DFT results

RuCo$_3$Ge$_3$Si (space group R3, No. 146); optB86b-vdW; magnetic moment: 0.11 Bohr magnetons per atom
BaFeS$_2$O$_8$ (space group P-3m1, No. 164), +0.75% uniaxial strain along [0001]; DFT-PBEsol; magnetic moment: 0.33 Bohr magnetons per atom
MoO$_2$ (space group Pa-3, No. 205); WC; magnetic moment: 0.62 Bohr magnetons per atom
TiFe$_2$CoNi (space group P4mm, No. 99), on the lattice of MnFe2CoNi; DFT-PBEsol; magnetic moment: 0.99 Bohr magnetons per atom
MnNiV2O7 (space group C2), -4.5% uniaxial strain along [001]; PBE0 (remark: not the ground state); magnetic moment: 0.64 Bohr magnetons per atom
Y$_2$TiNiSi$_2$ (space group P-4m2, No. 115); DFT-PBEsol; magnetic moment: 0.15 Bohr magnetons per atom
CoF2 (space group Pa-3), spins parallel; DFT (LDA); magnetic moment: 1.00 Bohr magnetons per atom
Mg$_5$Ni$_3$O$_8$ (space group R-3m, No. 166), spins parallel; WC; magnetic moment: 0.38 Bohr magnetons per atom